First-principles data

crystal  symmetry  system  theory  distance from the Li atom to its nearest neighbour, S (charge +1) [Å]
zinc-blende ZnS  #216  Liᵢ  HSE06  2.31